Calculated properties

RhSn4 in P3121, +1% biaxial strain in the (11-20) plane | MACE-MPA-0 (machine-learned potential) | E$_{strain}$: 1.696 meV per atom | average of the two in-plane principal stresses (tension taken as positive): 1.139 GPa
ZnInAsSe in #160, ε$_{biax}$ = +1.5% in the (0001) plane | SevenNet-0 (machine-learned potential) | E$_{strain}$: 3.149 meV per atom | average of the two in-plane principal stresses (tension taken as positive): 1.207 GPa
ZnS (zinc sulfide) in #156, ε$_{biax}$ = -1% in the (10$\bar{1}$0) plane | PET-OMAD-S (machine-learned potential) | E$_{strain}$: 1.638 meV per atom | average of the two in-plane principal stresses (tension taken as positive): -1.367 GPa
Mg$_2$C (dimagnesium carbide) in #225, uniaxial strain ε = +2% along [111] | DFT (PBEsol) | E$_{strain}$: 2.198 meV per atom | axial stress under uniaxial loading (tensile positive): 2.592 GPa
TiFe4Zn in F-43m, +1.6% biaxial strain in the (110) plane | PET-OMat-S (machine-learned potential) | E$_{strain}$: 5.745 meV per atom | average of the two in-plane principal stresses (tension taken as positive): 4.511 GPa
α-Sr2VO4 in I4/mmm, +1.5% biaxial strain in the (001) plane | CHGNet 0.3.0 (machine-learned potential) | E$_{strain}$: 0.902 meV per atom | average of the two in-plane principal stresses (tension taken as positive): 0.287 GPa
C$_{10}$H$_{10}$F$_6$ClN$_2$P in #12, shear strain of +4.5% between the [100] and [010] directions | PET-OMAD-S+D3(BJ) (machine-learned potential) | E$_{strain}$: -0.005 meV per atom | shear component of the stress tensor: 0.022 GPa
Cd$_2$Hg$_4$S$_3$Se$_3$ in #8, ε$_{biax}$ = -1.6% in the (100) plane | N12 | E$_{strain}$: 2.212 meV per atom | average of the two in-plane principal stresses (tension taken as positive): -0.750 GPa